With r2SCAN, we obtain for a Ge(Sb) center in half-Heusler YPtSb (Ge doping level: 25%) a unit-cell edge length a of 6.548 angstrom, an average bond length at the dopant site (4 nearest neighbors) of 2.802 angstrom and a ΔV_atom/V_atom of -1.661 %.
With r2SCAN, we obtain for rutile RuO₂ a unit-cell edge length a of 4.479 angstrom and a c of 3.108 angstrom. In the lab, it shows a = 4.51, c = 3.11 Å (tetragonal).
Calculations on Ba₂PtAuAs₂ (space group Amm2) with PBEsol yield a unit-cell edge length a of 9.336 angstrom, a b of 4.396 angstrom, a c of 7.586 angstrom, a theoretical density of 8.710 g/cc, a mean nearest-neighbour distance of 2.813 angstrom and a mean bond length at the Au site for 3-fold coordination of 2.533 angstrom.
Calculations on a Ga(In) center (site 4 of 6) in In₆N₅P (space group Cm) (1 out of 18) with PBE yield a unit-cell edge length a of 13.55 angstrom, a b of 3.631 angstrom, a c of 8.706 angstrom, an average bond length at the dopant site (4 nearest neighbors) of 2.106 angstrom and a ΔV_atom/V_atom of -1.486 %.
With PBE+D3(BJ), we obtain for HfSeTe (space group P3m1) a unit-cell edge length a of 3.792 angstrom, a c of 6.374 angstrom, a theoretical density of 8.054 g/cc, a mean nearest-neighbour distance of 2.732 angstrom and an average interlayer spacing of 6.374 angstrom.
Calculations on WGeSi (space group Cmmm) with PBE yield a unit-cell edge length a of 4.654 angstrom, a b of 8.076 angstrom, a c of 4.649 angstrom, a theoretical density of 10.81 g/cc, a mean nearest-neighbour distance of 2.651 angstrom and a smallest interatomic separation of 2.605 angstrom.
Calculations on Mg₂SSe (space group R3̄m) with PBEsol yield a unit-cell edge length a of 3.758 angstrom and a c of 36.81 angstrom.
With PBEsol, we obtain for BaPd₂PAs (space group P4/mmm) a unit-cell edge length a of 4.265 angstrom and a c of 11.43 angstrom.
Calculations on Ge substituting for As (next to 4 Ga) in Ga3AlAs4 (space group Amm2) (4.17% Ge) with PBEsol yield a unit-cell edge length a of 4.024 angstrom, a b of 8.042 angstrom, a c of 11.38 angstrom, an average bond length at the dopant site (4 nearest neighbors) of 2.427 angstrom and a ΔV_atom/V_atom of 0.037 %.
Calculations on stannite Cu₂CdSnSe₄ with PBEsol yield a unit-cell edge length a of 5.800 angstrom and a c of 11.38 angstrom. Experimentally, it has a = 5.826 Å (tetragonal).
Calculations on CsH2AsO4 (space group P21/m) with PBE yield a unit-cell edge length a of 5.191 angstrom, a b of 6.642 angstrom, a c of 8.174 angstrom, a theoretical density of 3.381 g/cc, a mean nearest-neighbour distance of 1.514 angstrom and a lattice angle β of the conventional cell of 107.4 deg. As measured, CsH2AsO4 (I-42d) has a density of 3.53 g/cm³ (single crystal).
Calculations on Mo substituting for Ti in HfTi2N3 (space group P-3m1) (25% Mo) with r2SCAN yield a unit-cell edge length a of 3.089 angstrom, a c of 7.500 angstrom, an average bond length at the dopant site (6 nearest neighbors) of 2.205 angstrom and a ΔV_atom/V_atom of 0.856 %.